crystal & space group & method & result \\
\hline
Co2 Ir1 Ni2 & C2/m & r2SCAN & principal component of the electric field gradient at the cobalt site -1.96 ×10²¹ V/m²; asymmetry parameter η of the Co EFG tensor 0.72; magnitude of the Co quadrupole coupling constant 19.9 MHz; maximum cobalt nuclear quadrupole resonance (NQR) frequency 4.03 MHz; principal component of the electric field gradient at the nickel site 1.15 ×10²¹ V/m²; asymmetry parameter η of the Ni EFG tensor 0.42 \\
Ag2 Al1 Sr2 & Fdd2 & r2SCAN & DOS at the Fermi level 0.77 per eV per atom \\